Calculated properties

Within ωB97M-V//r2SCAN+rVV10, adsorbed Si₂H₆ on amorphous InGaZnO₄ at an OH coverage of 6.9 groups per nm² (coverage 0.86 × 10¹⁴ cm⁻², molecular state) (remark: not checked against measurements; one small patch, and a learned potential made the glass; the surface is metastable, as it has a lower form; at best metastable, as a reacted form is lower in r2SCAN+rVV10) is found to have an adsorption energy (negative if bound) of -0.57 eV.